Computed values

1. amorphous InGaZnO_x (In/Ga/Zn molar ratio 1/3/2), Zn atom (neighbours O at 1.92, 1.95, 1.98 and 1.99 Å; nearest metal Ga at 2.86 Å; 4.09 Å from the defect) at an O vacancy holding one H (charge 0; as H on metal; the missing O was bonded to 3 Ga; nearest metals Ga at 1.7 Å, Ga at 2.0 Å, Ga at 2.1 Å, Ga at 3.4 Å and Ga at 3.6 Å): r2SCAN meta-GGA (remark: not checked against measurements; a learned potential made the glass; the isotropic part lacks core polarization; this form is never the stable one in HSE06) isotropic ⁶⁷Zn hyperfine coupling 14.9 MHz, principal ⁶⁷Zn hyperfine value (smallest in size) 14.1 MHz, principal ⁶⁷Zn hyperfine value (middle in size) 14.4 MHz, principal ⁶⁷Zn hyperfine value (largest in size) 16.2 MHz
2. amorphous InGaZnO_x (In/Ga/Zn molar ratio 1/1/2), Zn atom (neighbours O at 1.97, 1.98 and 2.01 Å; nearest metal Zn at 2.74 Å; 1.86 Å from the defect) with the most spin in its sphere at an O vacancy (charge +1; the missing O was bonded to 1 In, 1 Ga and 2 Zn; nearest metals Zn at 1.9 Å, Zn at 1.9 Å, In at 2.2 Å, Ga at 2.9 Å and Ga at 3.6 Å): LAK on r²SCAN geometries (remark: not checked against measurements; a learned potential made the glass; it may ionize in a larger cell; the isotropic part lacks core polarization; this form is never the stable one in HSE06) isotropic ⁶⁷Zn hyperfine coupling 243 MHz, principal ⁶⁷Zn hyperfine value (smallest in size) 232 MHz, principal ⁶⁷Zn hyperfine value (middle in size) 236 MHz, principal ⁶⁷Zn hyperfine value (largest in size) 262 MHz